DFT (r2SCAN) run on GaAlPSb (P-4m2, No. 115) finished: compression modulus = 69 GPa
MACE-MPA-0 (machine-learned potential) run on LaHgHfP3 (P21/m) finished: Hill-averaged shear modulus GH = 28.72 GPa, isotropic Young's modulus in the Voigt–Reuss–Hill (VRH) scheme = 75.33 GPa, Poisson's ratio (Voigt–Reuss–Hill average) = 0.311, polycrystalline P-wave velocity = 3.661 km s⁻¹, polycrystalline transverse sound velocity = 1.917 km s⁻¹, Debye characteristic temperature from elastic data = 229.1 K